First-principles data

A neutral C vacancy in RbCO2 (space group Pbam) (32-atom cell) was studied in PBEsol0, where its calculated maximum gap around the Fermi energy equals 4.452 eV and its calculated E_LUMO − E_HOMO equals 4.452 eV.

Within r2SCAN meta-GGA, the Mn_Pt defect in FeSi-type PtAl (3.12% Mn) is found to have a mean density of states in a window of roughly ±0.4 eV centred on EF of 0.163 states/eV per atom, a DOS spin polarization near EF of -10.47 % and a largest local spin magnetic moment μ_spin of 3.982 μB.